Computed values

When a bismuth atom occupying a tantalum lattice site in N<sub>2</sub>TaW (Cmc2<sub>1</sub>) (1 in 8) is calculated with r2SCAN meta-GGA, the density of states within about 0.4 eV of the Fermi level is 0.351 states/eV per atom.
When a neutral silicon vacancy defect (next to 2 Si and 2 Te) in a sheet of Si<sub>2</sub>Te (24-atom cell, Si-rich) is calculated with r2SCAN+SOC (remark: doubtful: it includes the strain energy of another functional's geometry), the formation energy is 1.1 eV.
We ran r2SCAN+rVV10 on a neutral potassium interstitial in CoH<sub>6</sub>K<sub>2</sub>Mg (P-3) (30-atom cell, from the pure elements) (remark: doubtful: the cells may be in different spin or electronic states, so their differences needn't come from the stated change) and found that its formation energy is 1.3 eV.
When a bromine atom occupying a sulfur lattice site (site 2 of 7) in S<sub>7</sub>SeTaW<sub>3</sub> (Cm) (1 in 14) is calculated with HISS, the density of states within about 0.4 eV of the Fermi level is 0.149 states/eV per atom.